formula; system; functional; remark; oxygen-17 quadrupolar coupling C_Q [MHz]
low-density a-InGaZnO4 (ρ = 5.53 g/cm³); "O atom (bonded to 1 Ga and 2 Zn; 2.88 Å from the defect) at an O vacancy (charge 0; the missing O was bonded to 1 Ga and 2 Zn; nearest metals Zn at 1.7 Å, Ga at 1.9 Å, Zn at 2.5 Å, Zn at 3.3 Å and Ga at 3.8 Å)"; HSE06 on r²SCAN geometries; "such values missed their lab check; a learned potential made the glass; it may ionize in a larger cell"; 4.81